Task: estimate the DFT-PBE result for the (110) surface of L10 TiGa [P4/mmm] (21.6 Å film).
Answer: N(E) within ~0.2 eV of EF 0.808 states/eV per atom

Q: What does DFT-PBEsol give for the (100) surface plane of tetragonal InGa2AsSb2 [I-4m2, tetragonal] (film thickness 5.5 Å)?
A: The N(E) within ~0.2 eV of EF is 0.367 states/eV per atom.

Task: estimate the DFT-PBEsol result for the (110) surface plane of cubic HgSr [Pm-3m, cubic] (film thickness 5.7 Å).
Answer: N(E) within ~0.2 eV of EF 0.756 states/eV per atom

Task: estimate the DFT-PBEsol result for the (010) surface plane of orthorhombic TaCrO4 [Cmmm, orthorhombic] (film thickness 9.8 Å).
Answer: N(E) within ~0.2 eV of EF 0.173 states/eV per atom, degree of spin polarisation around EF 99.75 % and largest atomic spin magnetic moment 2.797 Bohr magnetons